{"formula": "α-cristobalite SiO2(101) surface with 4.9 single silanol groups per nm²", "case": "band of the skeletal bend at C bonded to three C and N (mixed with the skeletal bend at Mo bonded to three N and O; rock of CH3 bonded to C; the 3rd highest in wavenumber of 3 such; 4 modes per cell) at the reacting site after the step O-H* + Mo(NtBu)2(NMe2)2 → O-Mo(NtBu)2(NMe2)* + HNMe2, cell area 1.6 nm²", "xc": "r2SCAN+rVV10", "remark": "not checked against measurements; the product may have lower forms; less sure, as it couples to atoms that were held", "infrared band strength per cell for out-of-plane polarisation [km/mol]": 7.0}
{"formula": "ligand substitution [Ni(H2O)6]²⁺ + C2F3O2⁻ ⇄ [Ni(C2F3O2)(H2O)5]⁺ + H2O in aqueous medium", "case": "ligand, in any protonation state: trifluoroacetate", "xc": "ωB97M-V/SMD//B3LYP-D4 with no outer waters", "remark": "this method missed its lab check; the method's mean absolute error on like measurements is 8.1 log units", "log₁₀ K_bind (25 °C)": 3.6, "standard molar Gibbs energy of reaction at 25 °C [kJ/mol]": -20.6}
{"formula": "β-Si3N4(0001) with mixed OH/NH termination (6.0 and 6.0 groups per nm², respectively)", "case": "bis(cyclopentadienyl)ruthenium adsorbed, 1.50 nm² supercell", "xc": "HSE06-D3(BJ)//r2SCAN+rVV10", "remark": "not checked against measurements; the slab has a lower form", "molecular adsorption energy, E(surface + molecule) − E(surface) − E(molecule) [eV]": -0.71}
{"formula": "pristine CoSi2(111) terminated by a complete Si–Co–Si triple layer", "case": "Si atom (bonded to 2 H and 2 N, and to Co of the surface) of intact adsorbed SiH2(NEt2)2, 0.91 nm⁻² coverage", "xc": "PBEsol ΔSCF on r2SCAN+rVV10 geometries", "remark": "its lab check passed, but had no case like this; partly dissociated, with a bond stretched by over 18%; at best metastable, as a reacted form is lower", "binding energy Eb of the silicon 2p3/2 level with respect to the Fermi energy after calibration to one experimental line [eV]": 99.92, "Si 2p3/2 chemical shift referenced to the substrate's own Si 2p3/2 line [eV]": 0.34}
{"formula": "Al2O3(0001) (α phase, clean surface)", "case": "Cl atom (bonded to Ta, and to Al of the surface; one of 3 alike) of intact adsorbed TaCl5, 0.73 nm⁻² coverage", "xc": "r2SCAN on r2SCAN+rVV10 geometries", "Cl Bader charge (ground state) [e]": -0.68, "atoms-in-molecules (AIM) charge on Cl with the core vacancy present and its charge counted [e]": 0.01, "extra electrons in the adsorbate's Bader volumes with the core hole relative to the ground state (overestimate of charge transfer)": 0.20, "full span of initial-state Cl 2p3/2 XPS shifts within the set of like atoms (highest − lowest) [eV]": 0.26}
{"formula": "OsO2", "sg": "P42/mnm", "case": "crystal structure from r2SCAN", "xc": "r2SCAN + SOC", "average carrier speed at the Fermi level [×10⁵ m/s]": 3.62}
{"formula": "baddeleyite (ZrO2)", "case": "iron replacing zirconium, charge +2, spin 3, about C1 symmetry, nucleus: Zr with 7 O at 2.04 to 2.28 Å, 3.13 Å from the atom with the most spin", "xc": "hybrid DFT (HSE06)", "net spin within the atom's Voronoi cell [electrons]": 0.001, "s contribution to the site's PAW-sphere spin magnetisation [electrons]": 0.002, "p-orbital spin population in the atom's PAW sphere [electrons]": 0.001, "d-projected spin magnetization within the atom's PAW sphere [electrons]": -0.001}
{"formula": "CH3NCH(a) → CH3NC(a) + H(a) on the (110) face of CsCl-prototype RuSi terminated by both Ru and Si", "xc": "harmonic transition-state theory on optB88-vdW//rev-vdW-DF2", "remark": "the same calculation in rev-vdW-DF2 missed its lab check on barriers", "200 °C forward rate constant, log10(k/s⁻¹)": 2.9, "300 °C forward rate constant, log10(k/s⁻¹)": 4.7, "400 °C forward rate constant, log10(k/s⁻¹)": 5.9, "common logarithm of the rate constant of the back reaction in s⁻¹ per site, at 300 °C and unit coverages": 3.0}
{"formula": "loss of one H atom from adsorbed CCHCH2CHC to the Ir(111) surface, leaving CCHCHCHC* and H*", "xc": "r2SCAN+rVV10//rev-vdW-DF2", "remark": "not checked against measurements", "energy of reaction with all species adsorbed separately [eV]": 0.12}
{"formula": "gas-phase dissociation LaCl2(NHMe) → LaCl2 + NHMe", "xc": "ωB97M-V//ωB97X-D3(BJ)", "remark": "not checked against measurements", "bond dissociation energy at 0 K [eV]": 4.00}
{"formula": "wurtzite GaN with Lu on 16.7% of the cation sites", "case": "stress-free, one quasi-random Ga40Lu8N48 cell, single domain", "xc": "DFT (r2SCAN)", "remark": "not checked against measurements", "elastic stiffness C11 [GPa]": 300, "elastic stiffness C12 [GPa]": 132, "elastic stiffness C13 [GPa]": 112, "elastic stiffness C33 [GPa]": 294, "elastic stiffness C44 [GPa]": 81}
{"formula": "Ca2MgPt2", "sg": "Immm", "xc": "DFT (r2SCAN)", "remark": "not checked against measurements", "SF, summed over both spins [Å⁻²]": 20.8, "average carrier speed at the Fermi level [×10⁵ m/s]": 7.59, "density of states at the Fermi level [states/(eV atom)]": 0.411}
{"formula": "CHCOH* → COH* + CH* on Rh(111)", "xc": "harmonic transition-state theory on optB88-vdW//rev-vdW-DF2", "remark": "the same calculation in rev-vdW-DF2 missed its lab check on barriers; no saddle, as the path falls straight to the products", "200 °C forward rate constant, log10(k/s⁻¹)": 7.8, "300 °C forward rate constant, log10(k/s⁻¹)": 8.6, "400 °C forward rate constant, log10(k/s⁻¹)": 9.2, "common logarithm of the rate constant of the back reaction in s⁻¹ per site, at 300 °C and unit coverages": 3.1, "log10 of the reaction probability per incident gas molecule at 300 °C": 0.0}
{"formula": "surface reaction CHC_ads → CH_ads + C_ads over Cu(111)", "xc": "harmonic transition-state theory on rev-vdW-DF2", "remark": "this method missed its lab check on barriers; the saddle has no imaginary mode on a rigid slab", "200 °C forward rate constant, log10(k/s⁻¹)": -16.5, "300 °C forward rate constant, log10(k/s⁻¹)": -11.5, "400 °C forward rate constant, log10(k/s⁻¹)": -7.9, "common logarithm of the rate constant of the back reaction in s⁻¹ per site, at 300 °C and unit coverages": 10.1}
{"formula": "Al4Ca", "sg": "I4/mmm", "case": "0.2 at.% Al-rich", "xc": "PBEsol + dilute-defect thermodynamics", "remark": "the same calculation in r2SCAN missed its lab check on diffusion in compounds", "effective activation energy for Al-vacancy-mediated diffusion in the basal plane at 300 °C (formation + migration) [eV]": 0.69, "Q_eff ⊥ c (300 °C, Ca antisite-vacancy pair, formation + migration) [eV]": 4.08, "Ea,eff(Al_i, basal, 300 °C), formation + migration [eV]": 2.10}
{"formula": "intermediate in the aqueous oxidation of the Si-Sn bond of SiF3-SnH3 (a cluster model of SiGeSn) by peracetic acid", "case": "3 further explicit waters, etchant at 1 mol/L, multistep oxidation; at this point: adduct", "xc": "ωB97M-V/SMD//B3LYP-D4", "Si(central)–Sn(leaving) Wiberg index": 0.83, "IAO charge on the central Si atom [e]": 1.62, "intrinsic atomic orbital (IAO) charge of the departing tin [e]": 0.40, "new-bond Si–O Wiberg index": 0.52}
{"formula": "4H-SiC", "case": "magnesium replacing silicon, 4H polytype, charge +1, spin 3/2, on the quasi-cubic site of Si, about C3v symmetry, nucleus: C with 4 Si at 1.88 to 1.90 Å, 2.93 Å from the atom with the most spin, mean of 3 alike", "xc": "r2SCAN on HSE06 geometries", "net spin within the atom's Voronoi cell [electrons]": 0.054}
{"formula": "A-type La2O3", "case": "aluminum replacing lanthanum, charge 0, C3 but nearly C3v symmetry", "xc": "RPBE at r2SCAN's lattice", "interatomic distance d_Al–O from the defect Al, averaged over 4 adjacent O atoms [Å]": 1.813}
{"formula": "an extra Be atom in hydrogenated amorphous silicon carbonitride (SiCN:H) with 39% H", "case": "charge 0, mean over cells' lowest sites", "xc": "r2SCAN+rVV10 on r2SCAN geometries", "remark": "not checked against measurements; the glass is a bond-switching model", "solution energy with respect to elemental bulk Be [eV]": -0.25, "solution energy with a gas-phase Be atom as reference [eV]": -4.14}
{"formula": "4-layer stack of InSe in AbbA BccB CaaC BccB stacking", "case": "stacking notation starts at the bottom, capitals mark anions", "xc": "HSE06 on r2SCAN+rVV10 geometries", "remark": "not checked against measurements", "layer 1 contribution to the CBM (layers counted from the bottom) [%]": 18, "layer 2 contribution to the CBM (layers counted from the bottom) [%]": 31, "layer 3 contribution to the CBM (layers counted from the bottom) [%]": 32, "layer 4 contribution to the CBM (layers counted from the bottom) [%]": 19}
{"formula": "hydrogen-terminated germanium (111) with one Ge-H bond per top-layer atom", "case": "etch step (*Ge)SiI3 + HF(g) + H2O(g) → *GeH + H2O(g) + SiI3F(g) (HF breaking the last Si-Ge back bond, with H2O as the proton's relay), 1.25 nm² surface cell", "xc": "r2SCAN+rVV10", "remark": "its k-points omit Γ, so the gap may be too wide", "E_HOMO − E_vac of the slab before reaction [eV]": -4.91, "pre-reaction lowest unoccupied energy level of the slab with respect to vacuum [eV]": -3.42, "vacuum-referenced energy of the slab's highest occupied state after reaction and desorption of any volatile product [eV]": -4.69, "bottom of the slab's unoccupied states relative to vacuum at the end of the step, with any evolved gas removed [eV]": -3.20}
{"formula": "H interstitial close to the Si(110)/SiO2 interface", "case": "5.2 Å from interface 2 in a-SiO2, bonded to 1 O for q = +1 and to 1 Si for q = -1", "xc": "TASK", "remark": "one site in one model; the same calculation in HSE06 missed its lab check", "ε(+1/-1) − E_VBM, Si [eV]": 0.75}
{"formula": "the reaction CH2CHCHC* → CHCHCHC* + H* on Co/Si-terminated CoSi(100)", "xc": "RPBE//rev-vdW-DF2", "intrinsic activation energy of the surface step, from the adsorbed reactant [eV]": 0.36}
{"formula": "electron-attachment-induced fragmentation of vapor-phase RuF3 into RuF2⁻ and neutral F", "xc": "CCSD(T)//ωB97X-D3(BJ)", "remark": "not checked against measurements", "thermochemical threshold at 0 K [eV]": 1.10}